rhombohedral O8Si3Zr (R3m), at 2 GPa by HSE06@PBE => calculated bandgap 6.12 eV
wurtzite magnesium selenide by HSE06@PBE => calculated bandgap 3.44 eV; vs observed: MgSe (zinc blende, F-43m): band gap 4.05 eV (300 K)
rhombohedral BiK2NbO6 (R3) by HSE06@PBE => calculated bandgap 2.60 eV
stannite-type CZGS by PBEsol => calculated bandgap 0.40 eV; vs observed: band gap 2.25 eV (stannite, 300 K, direct)
tetragonal ordered Cd0.5Zn0.5S (P-4m2), +1% biaxial strain in the (110) plane, other dimensions held by GW (G0W0 from PBE) => calculated bandgap 2.10 eV
TaVCo4 (F-43m) by LDA => calculated bandgap 0.00 eV
orthorhombic ordered Hf0.25Ti0.75O2 (C222), +3% biaxial strain in the (100) plane by GW (G0W0 from PBEsol) => calculated bandgap 3.90 eV
tetragonal ordered Mg0.5Cd0.5Te (I-42d) by HSE06@PBE => calculated bandgap 2.16 eV